Calculated properties

Compound & Symmetry & Method & Result \\
\hline
Nb2CN & P63/mmc & r2SCAN meta-GGA & DOS within ~0.2 eV of E_F 0.355 states/eV per atom \\
niobium monoxide & Pm-3m & N12 & DOS within ~0.2 eV of E_F 0.376 states/eV per atom \\
Hf3ZrC2N2 & Pmm2 & DFT (PBEsol) & DOS within ~0.2 eV of E_F 0.189 states/eV per atom \\
Zr6IrPd & I4/mmm & DFT (PBEsol) & DOS within ~0.2 eV of E_F 0.886 states/eV per atom; polycrystalline shear modulus in the Voigt-Reuss-Hill approximation 52.33 GPa; Hill Young's modulus E_H 138.2 GPa; second-order elastic constant C11 196.1 GPa; second-order elastic constant C12 103.2 GPa; second-order elastic constant C13 102.9 GPa \\